1. Ba<sub>4</sub>LaIn<sub>5</sub> [P4/mmm]: DFT-r2SCAN NN In–In separation 3.41 Å, nearest-neighbour La–In distance 3.42 Å, nearest-neighbour Ba–In distance 3.66 Å
2. Ca<sub>5</sub>CrN<sub>5</sub> [Pbcm]: DFT-r2SCAN nearest-neighbour Cr–N distance 1.77 Å, nearest-neighbour Ca–N distance 2.37 Å
3. La<sub>6</sub>Rh<sub>2</sub>O [P2<sub>1</sub>/c]: DFT-r2SCAN nearest-neighbour La–O distance 2.53 Å, nearest-neighbour La–Rh distance 2.73 Å
4. KZn(HSO4)(SO4)·2H2O [P1]: DFT-r2SCAN nearest-neighbour H–O distance 0.97 Å, nearest-neighbour S–O distance 1.45 Å, nearest-neighbour Zn–O distance 2.05 Å, nearest-neighbour K–O distance 2.69 Å